Computed values

Calculations on the polar Pca2₁ phase of Hf$_{0.5}$Zr$_{0.5}$O$_{2}$ with 18.8 cat.% Fe and compensating vacancies on 4.69% of O sites (stress-free, one quasi-random Hf13Zr13Fe6O61 cell) with r²SCAN+rVV10 (remark: an electronic state is unsure) yield a mean static permittivity (at fixed strain) of 24.3, a static permittivity along the long axis a (at fixed strain) of 21.6, a static permittivity along b (at fixed strain) of 25.3 and a static permittivity along the polar axis c (at fixed strain) of 25.8.
Calculations on the ligand transfer F* + BCl3 → Cl* + BFCl2, which hands Cl to a top Al atom (originally bonded to 3 O and 3 F; already with 2 Cl in place of as many F) on fluorinated α-Al$_{2}$O$_{3}$(0001) with 15.3 F/nm² (1.37 nm² cell) with transition-state theory on r²SCAN+rVV10 (remark: this method missed its lab check on barriers; a lower path may exist; a surface atom is also pulled from its site) yield a log10 of the rate of crossing the barrier in s⁻¹ (from the gas at 1 Torr, per free site, 150 °C) of -17.1, a log10 of the rate of crossing the barrier in s⁻¹ (from the gas at 1 Torr, per free site, 250 °C) of -13.0, a log10 of the rate of crossing the barrier in s⁻¹ (from the gas at 1 Torr, per free site, 350 °C) of -10.1, a log10 of the rate constant of crossing the barrier in s⁻¹ (from the adsorbed state, 150 °C) of -9.8, a log10 of the rate constant of crossing the barrier in s⁻¹ (from the adsorbed state, 250 °C) of -5.1 and a log10 of the rate constant of crossing the barrier in s⁻¹ (from the adsorbed state, 350 °C) of -1.9.
With HSE06 on r²SCAN+rVV10 geometries, we obtain for the polar Pca2₁ phase of HfO$_{2}$ with 3.12 cat.% Ba and compensating vacancies on 1.56% of O sites ((001) film at -2% biaxial strain, one quasi-random Hf31BaO63 cell, uniform polarization reversal through the tetragonal structure) (remark: not checked against measurements; the tetragonal structure is distorted) a switching barrier of 92.0 meV per formula unit.
With GGA-PBEsol, we obtain for Mg at a (10$\bar{1}$1)[1$\bar{2}$10] STGB in hcp Ru (1.52 solute atoms per nm²) (remark: the same calculation in r2SCAN missed its lab check) a segregation energy from its most stable site in bulk Ru (negative if bound) (most stable site) of -0.32 eV.
With HSE06 on r²SCAN geometries, we obtain for a Ga atom (bonded to 4 O; 3.61 Å from the defect) at interstitial H (charge -1; as H on metal; nearest metals In at 1.7 Å, Ga at 2.7 Å, Zn at 3.0 Å, Zn at 3.3 Å and Ga at 3.5 Å) in low-density amorphous InGaZnO$_{4}$ (5.24 g/cm³) (remark: such values missed their lab check; a learned potential made the glass; usually not the lowest form at this charge) a quadrupole coupling C_Q of ⁷¹Ga of -10.3 MHz.
Calculations on wurtzite Al0.67Sc0.33N with Mg on 8.33% of the cation sites and Ti on 8.33% of the cation sites (stress-free, one quasi-random Al24Sc16Ti4Mg4N48 cell, single domain) with r²SCAN+rVV10 yield a clamped-ion elastic constant C33 of 332 GPa.
Calculations on B in place of one Si atom 4.4 Å below the Si-terminated tetragonal MoSi2(112) surface with r²SCAN+rVV10 on rescaled rev-vdW-DF2 geometries (remark: the same calculation in rev-vdW-DF2 missed its lab check on pure metals) yield a substitution energy (B taken from gaseous BH3 minus 3/2 H2, Si returned to solid Si) of 0.87 eV.
Calculations on the perovskite polymorph of BaTiO$_{3}$ ((110) film at +2% biaxial strain, space group Cm, pseudocubic axes a ≤ b, single domain at 0 K and fixed strain) with GGA-PBEsol (remark: the same calculation in r2SCAN+rVV10 missed its lab check; the cell is polar, so this may be a frozen ferroelectric's response) yield a lowest principal static permittivity of 23.9, a middle principal static permittivity of 46.4 and a highest principal static permittivity of 47.4.
Calculations on h-BN-like Al$_{0.75}$Sc$_{0.25}$N with 4.17% La substitution on the cation sublattice, layers constrained to be planar (stress-free, one quasi-random Al34Sc12La2N48 cell) with GGA-PBEsol (remark: not checked against measurements) yield a lattice constant a of 3.449 Å and a lattice constant c of 4.308 Å.
Calculations on ZnO (wurtzite), Li content 8.33% and Sc content 8.33% of cation sites (stress-free, one quasi-random Zn40Li4Sc4O48 cell) with r²SCAN (remark: the same calculation in r2SCAN+rVV10 missed its lab check) yield an optical permittivity perpendicular to c of 4.05 and an optical permittivity along c of 4.11.
Calculations on an inhibitor layer of trimethoxy(propyl)silane (bound by Si(nPr)(OMe)3 + H* → SiC5H13O2* + CH4O) on amorphous HfO$_{2}$ with 6.7 OH/nm² (1.19 nm² cell) with HSE06-D3(BJ)//r²SCAN+rVV10 (remark: r2SCAN+rVV10 missed its lab check on layers' densities and losses; one patch of a glass that a learned potential made) yield a saturation coverage (until sites run out or further molecules gain over 0.6 eV less than the first) of 2.5 molecules per nm².
Calculations on one O atom captured by the Si monovacancy in pentatitanium trisilicide [P6$_{3}$/mcm] (O next to 3 Ti) with r²SCAN yield a Bader charge of O of -1.36 e and a Bader volume of O of 12.5 Å³.
Calculations on bare α-quartz SiO2(0001), closed by siloxane bridges with r²SCAN+rVV10 (remark: a thin slab's edges, which may be those of its other face) yield a valence band maximum relative to the vacuum level of -8.75 eV and a conduction band minimum relative to the vacuum level of -2.25 eV.
With RPBE on r²SCAN geometries, we obtain for an Al$_{N}$ center in dititanium nitride [P4$_{2}$/mnm] (rich limits set by the pure elements or spontaneous vacancies, ignoring other compounds) (remark: not checked against measurements) a solution energy (Ti-rich, Al from bulk Al) of 3.24 eV and a solution energy (N-rich, Al from bulk Al) of 6.79 eV.
With r²SCAN-D4//PBE0-D3(BJ), we obtain for the gas-phase reaction Al(C2H5)2(CH3O) → Al(C2H5)(CH3O) + C2H5 (remark: not checked against measurements) a reaction enthalpy at 298 K of 287.4 kJ/mol.
With r²SCAN + Boltzmann transport with a constant mean free path, we obtain for InPt$_{2}$Sr$_{2}$ [C2/c] (r2SCAN structure, axes b < c < a) (remark: this method missed its lab check; a component's sign depends on the scattering that is assumed; the bands' parts of the mean Hall coefficient nearly cancel, so unequal scattering could change even its sign) an ordinary weak-field Hall coefficient at 295 K (negative if electron-like) (averaged over directions) of -1.95 ×10⁻¹⁰ m³/C.